Compound, Space group, Case, Functional, Nuclear quadrupole coupling constant of ¹⁷O [MHz], Atomic spin population (Voronoi partitioning) [electrons]
alpha-quartz silicon dioxide, No. 154, "Sn substituting for Si next to N substituting for O, charge 0, spin 1/2, about C1 symmetry, nucleus: O with 2 Si at 1.60 Å, 2.64 Å from the atom with the most spin", r²SCAN on HSE06 geometries, -4.89, 0.008
monoclinic zirconium dioxide, No. 14, "H interstitial next to an O vacancy, charge -2, spin 1/2, on the O site with 4 Zr at a mean 2.21 Å, about C1 symmetry, nucleus: O with 3 Zr at 2.05 to 2.15 Å, 5.19 Å from the atom with the most spin", r²SCAN on HSE06 geometries, -0.83, 0.009